Formula & Case & Functional & Remark & Result \\
\hline
monoclinic HfO2(001) after amination, with bridge-bonded NH2 at 3.8 nm⁻² and bridge-bonded OH at 3.8 nm⁻² & N atom (in C8H25N4Sn; bonded to H, 2 C and Sn; donating an H bond to O) of reacted Sn(NMe2)4 (turned into C8H25N4Sn (with H from the slab, on Hf and N)), at a coverage of 0.95/nm² & HSE06 ΔSCF on r²SCAN+rVV10 geometries & its lab check passed, but had no case like this; the surface is metastable, as it has a lower form; other products may be lower & N 1s BE (vs. E_vac of the adsorbate-free surface, one-point calibration to experiment) 404.45 eV \\
Ru(0001), with a quarter layer of O in hcp hollows (2×2) & N atom (bonded to 2 C and Si) of intact adsorbed SiH3(NEt2), coverage 0.99 per nm² & RPBE ΔSCF on r²SCAN+rVV10 geometries & its lab check passed, but had no case like this; at best metastable, as a reacted form is lower; the hole is probably overscreened in this small cell & EB(N 1s) (EF = 0, calibrated to one experimental line) 398.21 eV \\
hydroxylated anatase TiO2(001), with 4.7 terminal OH per nm² & N atom (in H3N2; bonded to H and N, and to Ti of the surface; accepting an H bond from O) of the adsorbed product of the step OH* + N2H4 → NHNH2* + H2O, coverage 0.78 per nm² & HSE06 ΔSCF on r²SCAN+rVV10 geometries & the real surface's full reconstruction is left out; the product may have lower forms & N 1s BE (vs. E_vac of the adsorbate-free surface, one-point calibration to experiment) 404.87 eV \\
clean Mo(110) & N atom (bonded to 2 C and Hf, and to Mo of the surface) of intact adsorbed HfCp(NMe2)3, at a coverage of 0.89/nm² & r²SCAN ΔSCF on r²SCAN+rVV10 geometries & its lab check passed, but had no case like this; partly dissociated, with a bond stretched by over 18% & EB(N 1s) (EF = 0, calibrated to one experimental line) 398.49 eV \\
fluorinated ZnO(10-10) (wurtzite) with F at 11.9 per nm² & N atom (bonded to 2 C and Si, and to Zn of the surface) of intact adsorbed SiMe2(NMe2)2, at a coverage of 0.75/nm² & HSE06 ΔSCF on r²SCAN+rVV10 geometries & its lab check passed, but had no case like this; the surface is metastable, as it has a lower form; a bond of the surface opens & N 1s BE (vs. E_vac of the adsorbate-free surface, one-point calibration to experiment) 405.76 eV \\
bare β-Si3N4(0001) & surface N atom (bonded to H and 2 Si; 0.3 Å below the adsorbate-free surface's top heavy atom) beside reacted hexafluoroacetylacetone (enol) (split into C5HF6O2 (on N and Si) and H (on N)), coverage 0.67 per nm² & HSE06 ΔSCF on r²SCAN+rVV10 geometries & its lab check passed, but had no case like this; the surface is metastable, as it has a lower form; other products may be lower & N 1s BE (vs. E_vac of the adsorbate-free surface, one-point calibration to experiment) 403.21 eV; N 1s binding energy shift relative to the substrate peak 0.56 eV \\
TaN(100) (cubic, clean, distorted) & surface N atom (bonded to 4 Ta, and to Si of the adsorbate; 0.6 Å below the adsorbate-free surface's top heavy atom) beside reacted SiCl2 (split into ClSi (on N and Ta) and Cl (on Ta)), at a coverage of 0.65/nm² & PBEsol ΔSCF on r²SCAN+rVV10 geometries & its lab check passed, but had no case like this; the thin slab distorts; the surface is metastable, as it has a lower form; includes a rearrangement of the slab; the slab is probably too thin, so it may be 0.4 eV off; other products may be lower & EB(N 1s) (EF = 0, calibrated to one experimental line) 397.16 eV; N 1s binding energy shift relative to the substrate peak -1.47 eV \\
bare Rh(111) & N atom (in C2H6N; bonded to 2 C, and to 2 Rh of the surface) of the adsorbed product of the step SiMe3* → SiMe2* + Me* (earlier: SiMe3(NMe2) dissociates at its bond to NMe2), coverage 1.01 per nm² & PBEsol ΔSCF on r²SCAN+rVV10 geometries & its lab check passed, but had no case like this; the product may have lower forms & EB(N 1s) (EF = 0, calibrated to one experimental line) 398.64 eV \\
clean NiSi(010) surface (indexed in Pnma with b as the shortest axis) & N atom (bonded to 2 C and Zr, and to Si of the surface; one of 2 alike) of intact adsorbed Zr(NEtMe)4, at a coverage of 0.44/nm² & RPBE ΔSCF on r²SCAN+rVV10 geometries & its lab check passed, but had no case like this; the thin slab distorts; the surface is metastable, as it has a lower form; partly dissociated, with a bond stretched by over 18% & EB(N 1s) (EF = 0, calibrated to one experimental line) 398.89 eV \\
clean Cu(111) & N atom (bonded to 2 C and Sb) of intact adsorbed Sb(NMe2)3, at a coverage of 1.14/nm² & RPBE ΔSCF on r²SCAN+rVV10 geometries & its lab check passed, but had no case like this & EB(N 1s) (EF = 0, calibrated to one experimental line) 397.57 eV \\
OH-terminated m-ZrO2(-111) (4.5 bridging OH nm⁻²) & N atom (bonded to H and 2 C) of intact adsorbed imidazole, at a coverage of 0.75/nm² & PBEsol ΔSCF on r²SCAN+rVV10 geometries & its lab check passed, but had no case like this & N 1s BE (vs. E_vac of the adsorbate-free surface, one-point calibration to experiment) 406.56 eV \\
NH2/H-terminated AlN(10-10) (one NH2 on each top-layer Al, one H on each top-layer N) & surface N atom (bonded to 2 H and Al, and to Al of the adsorbate; donating 2 H bonds to N; 0.1 Å above the adsorbate-free surface's top heavy atom) beside intact adsorbed AlMe3, at a coverage of 1.08/nm² & r²SCAN ΔSCF on r²SCAN+rVV10 geometries & its lab check passed, but had no case like this & N 1s BE (vs. E_vac of the adsorbate-free surface, one-point calibration to experiment) 402.79 eV; N 1s binding energy shift relative to the substrate peak 1.92 eV; initial-state part of BE(N 1s) − BE(substrate N 1s) 0.95 eV; N 1s final-state shift vs. the substrate line 0.97 eV \\